First-principles data

LaBiGa2O6 [P4/mmm] by GGA-PBE -> E_f -1.97 eV/atom
Ge7Si [Amm2] by GGA-PBEsol -> E_f 0.01 eV/atom
Sr2CaMoO6 [Fm-3m] by GGA-PBE -> E_f -2.63 eV/atom
Ni3Sn2In2 [C2/m] by PET-OMat-S (machine-learned potential) -> E_f -0.20 eV/atom
Zn3SiS [P3m1] by r²SCAN+SOC (remark: doubtful: it includes the strain energy of another functional's geometry) -> E_f -0.13 eV/atom
TaNbC2 [P-6m2] by GGA-PBEsol -> E_f -0.56 eV/atom
SnMoS4 [P-6m2] by r2SCAN meta-GGA (remark: doubtful: it includes the strain energy of another functional's geometry) -> E_f -0.48 eV/atom
Nb8VRu4Sn [I4/mcm] by GGA-PBE -> E_f -0.13 eV/atom
ZrWO5 [C2], C2 order by GGA-PBE -> E_f -2.65 eV/atom
Na2TaNbO6 [R3] by MACE-MPA-0+D3(BJ) (machine-learned potential) -> E_f -2.72 eV/atom
TaSbS5 [I4mm] by SevenNet-l3i5 (machine-learned potential) -> E_f -0.11 eV/atom
Ta2O5 [I4/mmm] by MS2 (remark: doubtful: it includes the strain energy of another functional's geometry) -> E_f -2.62 eV/atom [observed: Ta2O5 (phase not stated): formation enthalpy = -2100 kJ/mol (298 K)]